Formula, Symmetry, System, Method, Remark, Result
gaseous Mn(MeCp)(CO), -, name: carbonyl(methylcyclopentadienyl)manganese, binary-encounter-Bethe (BEB) theory on G0W0 levels//ωB97X-D3(BJ), not checked against measurements, "electron-impact ionization rate constant (Maxwellian EEDF, T_e = 2 eV) 1.1e-15 m³/s; electron-impact ionization rate constant (Maxwellian EEDF, T_e = 3 eV) 6.4e-15 m³/s; electron-impact ionization rate constant (Maxwellian EEDF, T_e = 5 eV) 3.3e-14 m³/s; electron-impact ionization rate constant (Maxwellian EEDF, T_e = 10 eV) 1.6e-13 m³/s"
wurtzite GaN, -, "pair made of a Mn substitutional on Ga and F in an interstitial position, charge +2, spin 1/2, about Cs symmetry, nucleus: F with 2 Ga at 1.91 Å and 1 N at 2.04 Å, part of the defect, 3.1 Å from the atom with the most spin", HSE, may be spin-contaminated, integrated spin magnetization in the atom's Voronoi volume -0.056 electrons; N_s↑ − N_s↓ in the atom's PAW sphere -0.003 electrons; PAW-sphere p spin population of the atom -0.049 electrons
reaction of SiClF2CH3 with HF to form SiClF3 and CH4 in the gas phase, -, -, ωB97M-V//ωB97X-D3(BJ), -, Δ_rH(298 K) -126.5 kJ/mol; ΔG of reaction at 100 °C and 1 bar -120.8 kJ/mol; ΔG of reaction at 200 °C and 1 bar -119.0 kJ/mol; ΔG of reaction at 300 °C and 1 bar -117.0 kJ/mol; ΔG of reaction at 400 °C and 1 bar -114.8 kJ/mol
MgZn7Se8, F-43m, "interstitial Pt, an ordered alloy", r²SCAN, the spin is unsure; a lower state may be missing, "unpaired-spin count for q = +1 1; unpaired-spin count for q = 0 0.0; Pt site-projected magnetic moment inside the PAW augmentation sphere, defect charge +1 0.35 μ_B"
CH3CHI(ads) on Cl-precovered Rh(111) with an Cl areal density of 6.0 × 10^14 cm⁻², -, supercell area of 1.01 nm², rev-vdW-DF2, this method missed its lab check on clean surfaces, "formation energy E_f with respect to gaseous CH4, HI and H2 0.84 eV"
amorphous In-Zn oxide (In:Zn = 1:2), -, "O atom (bonded to 1 In and 3 Zn; 3.86 Å from the defect) at interstitial H (charge -1; as H on metal; nearest metals Zn at 1.7 Å, In at 2.0 Å, Zn at 2.7 Å, In at 2.8 Å and Zn at 2.9 Å)", r²SCAN, such values missed their lab check; a learned potential made the glass; usually not the lowest form at this charge; includes a lasting rearrangement of the glass, C_Q(¹⁷O) 1.38 MHz; electric-field-gradient (EFG) asymmetry η 0.75
a-In–Ga–Zn–O with cation ratio In:Ga:Zn = 5:1:3, -, "Zn atom (bonded to 5 O; 3.45 Å from the defect) at an O vacancy (charge 0; the missing O was bonded to 2 In and 2 Zn; nearest metals Zn at 1.5 Å, In at 1.9 Å, In at 2.0 Å, Zn at 2.9 Å and Zn at 3.5 Å)", LAK on r2SCAN geometries, such values missed their lab check; a learned potential made the glass; the structure isn't a minimum in HSE06, QCC C_Q for Zn-67 -12.0 MHz
parallel bilayer of GaSe-type InTe midway between AbbA BccB and AbbA CaaC stacking, -, "stacking notation starts at the bottom, capitals mark anions", rev-vdW-DF2, not checked against measurements; sensitive to the choice of valence shells, relative stacking energy (AbbA BccB set to zero) 25.04 meV per unit cell; interlayer separation measured between the facing planes of atoms 3.401 Å
Ni3Si, "Pm-3m, no. 221", "Mn diffusing by the vacancy mechanism, substitutional on the Ni site, paired with V_Ni", RPBE on r2SCAN geometries, not checked against measurements; an upper bound; activation energies built on it missed their lab check, "migration barrier in all three dimensions 0.93 eV; E_saddle,max (solute hops) − E_min (solute–vacancy pair) 0.63 eV"
clean (110)-oriented In0.5Ga0.5As surface, -, "C atom (bonded to H and 2 C; one of 5 alike) of intact adsorbed aniline, adsorbed at an areal density of 0.69/nm²", r2SCAN ΔSCF on r2SCAN+rVV10 geometries, not checked against measurements; the alloy is an ordered stand-in, "C 1s XPS binding-energy shift w.r.t. C bonded to H and 2 C in gas-phase benzenamine, averaged over 5 such atoms -0.21 eV; initial-state part of the C 1s shift (relative to C bonded to H and 2 C in gaseous aniline, a mean over 5 such atoms) 1.52 eV; final-state (screening) part of the C 1s shift (relative to C bonded to H and 2 C in gaseous aniline, a mean over 5 such atoms) -1.73 eV"
amorphous SiO2 with 4.1 OH per nm², -, "band of the O-H stretch of hydrogen-bonded OH bonded to Ru and Si (one mode per cell) at the reacting site before the step O-H* + O-Ru(EtCp)* → (O)2Ru* + EtCpH (earlier: Ru(EtCp)(dmpd) binds at O-H and loses dmpd as Hdmpd; dmpd = 2,4-dimethylpentadienyl), 1.5 nm² cell", GGA-PBEsol, "one small patch, and a learned potential made the glass", average interatomic distance in the bonds that stretch 1.001 Å
RhSi, "Pnma, no. 62", Pd in an interstitial position, PBEsol on r2SCAN geometries, not checked against measurements; it pushes an atom of Rh off its site, heat of solution of Pd from bulk palladium 2.87 eV